DFT results

1. perovskite SrTiO3 with 1 Ba for Sr in 4 formula units, (110) film at +2% biaxial strain, space group Pm: r2SCAN+rVV10 (remark: not checked against measurements; for one orientation of the dopants) maximum displacement d_max of O from its ideal site 0.06 angstrom
2. clean Cu(111) surface, F atom (bonded to Al) of intact adsorbed AlF3, θ = 1.14 nm⁻²: r2SCAN ΔSCF on r2SCAN+rVV10 geometries (remark: its lab check passed, but had no case like this) BE(F 1s) relative to the Fermi edge with single-line experimental calibration 684.22 eV
3. gaseous ZrF2Cl, name: chlorodifluorozirconium: PBE0-D3(BJ)//ωB97X-D3(BJ) (remark: not checked against measurements) IE_ad 7.90 eV, vertical electron affinity 0.98 eV, adiabatic electron affinity (AEA) 1.01 eV, anion vertical electron detachment energy (VEDE) 1.09 eV
4. amorphous-phase Ga2O3, O atom (bonded to 3 Ga; 2.68 Å from the defect) at an O vacancy (charge +2; the missing O was bonded to 3 Ga; nearest metals Ga at 2.2 Å, Ga at 2.3 Å, Ga at 2.7 Å, Ga at 3.3 Å and Ga at 3.8 Å): LAK on r2SCAN geometries (remark: such values missed their lab check; a learned potential made the glass) NQCC C_Q for ¹⁷O 5.10 MHz
5. a-In–Ga–Zn–O with cation ratio In:Ga:Zn = 1:2:1, O atom (bonded to 3 In and 1 Ga; 3.60 Å from the defect) at an O vacancy holding two H (charge +2; as one H on metal and a hydroxyl; the missing O was bonded to 1 In, 2 Ga and 1 Zn; nearest metals Ga at 1.7 Å, Ga at 2.2 Å, In at 2.4 Å, Zn at 2.5 Å and Zn at 3.6 Å): r²SCAN (remark: not checked against measurements; a learned potential made the glass; without the cell's charged background, about 0.2 eV higher per unit of positive charge; with the core hole its sign may differ) initial-state contribution to the O 1s binding energy shift from the average over O atoms in the defect-free film 0.23 eV, O 1s binding energy shift without final-state effects, relative to the same atom in the absence of the defect 0.06 eV
6. the aqueous cleavage of the B-F bond of [B(OH)3-F]⁻ by OH⁻, 3 further explicit waters, etchant at 1 mol/L, dissociative path: ωB97M-V/C-PCM//B3LYP-D4 (remark: this method missed its lab check; continuum solvation is poor at so high a charge) Gibbs energy of activation at 25 °C taken as the largest increase from the reactants or any preceding minimum 53.0 kJ/mol, log10 of the pseudo-first-order Eyring rate constant per bond in s⁻¹ at 25 °C and 1 mol/L etchant 3.5
7. (Ca, Si) co-doped layered hexagonal Al0.67Sc0.33N with 4.17% Ca and 4.17% Si on the cation sites, layers held flat, zero pressure, one Al28Sc16Si2Ca2N48 SQS: r²SCAN (remark: not checked against measurements) cell parameter a 3.469 angstrom, c-axis lattice constant 4.286 angstrom
8. Au4Sc [I4/m, no. 87], r²SCAN geometry: PBEsol + Boltzmann transport with a constant mean free path (remark: the same calculation in r2SCAN missed its lab check; a component's sign depends on the scattering that is assumed) ordinary Hall coefficient R0 at 295 K in a weak field parallel to a (negative for electron-like carriers) 3.90 ×10⁻¹⁰ m³/C, low-field ordinary RH (295 K, H ∥ c) 0.924 ×10⁻¹⁰ m³/C, low-field ordinary Hall constant at 295 K, averaged over field directions (positive if hole-like) 2.91 ×10⁻¹⁰ m³/C
9. gaseous W(PF3)2⁺, cation of: bis(trifluorophosphine)tungsten: ωB97M-V//ωB97X-D3(BJ) (remark: a ground state's spin is unsure) spin multiplicity of the ground state 4
10. InGaZnO4 in a low-density amorphous state at 5.53 g/cm³, Zn atom (neighbours O at 1.89, 1.99 and 2.00 Å; H at 1.63 Å; nearest metal Zn at 2.77 Å; 1.63 Å from the defect) at interstitial H (charge -1; as H on metal; nearest metals Zn at 1.6 Å, Zn at 1.7 Å, Zn at 2.5 Å, Zn at 2.9 Å and Zn at 3.1 Å): r²SCAN (remark: not checked against measurements; a learned potential made the glass; usually not the lowest form at this charge; includes a lasting rearrangement of the glass; without the cell's charged background, about 0.2 eV higher per unit of positive charge; with the core hole its sign may differ) initial-state contribution to the Zn 1s binding energy shift from the average over Zn atoms in the defect-free film 0.51 eV, Zn 1s binding energy shift without final-state effects, relative to the same atom in the absence of the defect 0.08 eV
11. a free-standing (101) film of 8 cation layers cut from polar orthorhombic (Pca21) Hf0.5Zr0.5O2, polar axis c, Hf and Zr in alternate planes, at +1.5% biaxial strain, bare: r2SCAN+rVV10 (remark: not checked against measurements; it may have no barrier to the lower form; only metastable; the k-mesh can miss a band edge) EA (bulk band edge, positive polar face) 1.25 eV, electron affinity E_vac − EC (bulk EC, surface with negative bound polarization charge) 2.89 eV
12. am-SiO2 with a surface OH concentration of 4.1 per nm², Si atom (in C3H9OSi; bonded to O and 2 C, and to O of the surface) of the adsorbed product of the step O-H* + SiMe3(OMe) → O-SiMe2(OMe)* + CH4, θ = 0.69 nm⁻²: PBEsol ΔSCF on r2SCAN+rVV10 geometries (remark: its lab check passed, but had no case like this; one small patch, and a learned potential made the glass; the surface is metastable, as it has a lower form; the product may have lower forms) binding energy Eb of the silicon 2p3/2 level with respect to the vacuum level of the surface without adsorbates (calibrated to one measured line) 107.26 eV, silicon 2p3/2 core-electron binding energy shift (ΔCEBE) from the same level in the substrate -1.33 eV
13. HfO2, tetragonal, S.G. P42/nmc, cation sites 3.12% Sc and 3.12% Ta, zero pressure, one Hf30ScTaO64 SQS: LDA (remark: the same calculation in r2SCAN+rVV10 missed its lab check; the cell is held, and may deform if free; linear only in small fields; functionals disagree widely) orientationally averaged static dielectric constant, clamped cell 69.6, lowest principal clamped static permittivity ε^S 18.5, intermediate principal value of the clamped static dielectric tensor 93.1, largest principal static dielectric constant at fixed strain 97.2
14. aqueous [Cu(CHO2)(H2O)5]⁺, octahedral, doublet, ligand bound by 1 carboxyl O; ligand, in any protonation state: formate: B3LYP-D4/C-PCM with no outer waters max. harmonic vib. freq. 3843 cm-1
15. bare Ru(0001), inhibitor layer of methanethiol (bound by MeSH → CH3S* + ½ H2), 1.57 nm² cell: optB88-vdW//r2SCAN+rVV10 (remark: r2SCAN+rVV10 missed its lab check on layers' densities and losses) areal density at saturation (limit: no sites left, or further molecules bound more than 1.8 eV less strongly than the first) 6.3 molecules per nm²
16. the gas-phase dissociation GeMe3(OSiMe3) → GeMe2(OSiMe3) + CH3: PBE0-D3(BJ)//ωB97X-D3(BJ) (remark: not checked against measurements) BDE(0 K) 3.34 eV
17. beta-Si3N4 [P63/m], O on N's site next to a vacancy of N, charge -1, spin 1/2, on the N site with 3 Si at a mean 1.73 Å and the N site with 3 Si at a mean 1.74 Å, about Cs symmetry, nucleus: Si with 4 N at 1.72 to 1.75 Å, 3.14 Å from the atom with the most spin, mean of 2 alike: HSE06 Voronoi spin population of the atom 0.003 electrons, atomic s spin population ρs (PAW sphere) 0.001 electrons, p contribution to the site's PAW-sphere spin magnetisation 0.001 electrons, d contribution to the site's PAW-sphere spin magnetisation 0.001 electrons
18. interstitial metal atom, Ba, in organosilicate low-k dielectric (SiCOH) with [CH3]/[Si] = 2/3, q = 0, average of the lowest-energy sites of the cells: DD-PBE0 on r2SCAN geometries (remark: not checked against measurements; the glass is a bond-switching model) E_sol vs. isolated Ba atom -1.37 eV
19. a-In–Ga–Zn–O with cation ratio In:Ga:Zn = 2:1:1, O atom (bonded to 2 In, 1 Ga and 1 Zn; 3.17 Å from the defect) at an O vacancy holding one H (charge -1; as H on metal; the missing O was bonded to 1 In, 1 Ga and 2 Zn; nearest metals In at 1.8 Å, Zn at 2.0 Å, Zn at 2.3 Å, Ga at 2.7 Å and Ga at 3.5 Å): HSE06 on r2SCAN geometries (remark: such values missed their lab check; a learned potential made the glass; it may ionize in a larger cell; metals trap two of the electrons, and in HSE06 such forms are almost never as stable as charge +1) NQCC C_Q for ¹⁷O -1.67 MHz
20. single Cr adatom on a free-standing pristine 1T-HfS2 monolayer: HSE06+rVV10 on r2SCAN+rVV10 geometries (remark: the same calculation in r2SCAN+rVV10 missed its lab check) binding energy at the global-minimum site with respect to the free atom, positive if bound 2.18 eV
21. GaN (wurtzite, P6_3mc), (0001) film under +2% biaxial strain, lowest of the unconstrained polarization-reversal paths found, 48 f.u. reversed: r2SCAN+rVV10 cell volume per cation at the saddle point 23.62 Å³, (c/a)_TS 1.603, theoretical bandgap energy (at the transition state) 2.0 eV
22. Co substituting for Ru at the Σ3 (111)[1-10] symmetric tilt grain boundary in CsCl-type RuAl, 3.24 solute atoms per nm²: r²SCAN (remark: the functionals differ on the solute's moment) local magnetic moment on the Co solute 1.11 μB
23. 6R-CaSi2, grain-boundary-free, perfectly rough surfaces (p = 0), orientationally averaged: PBEsol + a Boltzmann size-effect model (remark: not checked against measurements; its bulk resistivity comes from a calculation that missed its lab check) electrical resistivity as a 5 nm thin film at 295 K 64.7 micro-ohm cm, electrical resistivity as a 10 nm thin film at 295 K 44.7 micro-ohm cm, electrical resistivity as a 20 nm thin film at 295 K 33.7 micro-ohm cm, electrical resistivity as a 50 nm thin film at 295 K 26.9 micro-ohm cm
24. Mo(310) surface [Im-3m, no. 229], vicinal to (110), no surface reconstruction: RPBE on rescaled PBEsol geometries (remark: not checked against measurements) vacuum work function 3.7 eV; vs experiment: work function = 4.13 eV ((310) face, relative to emitter average, field emission)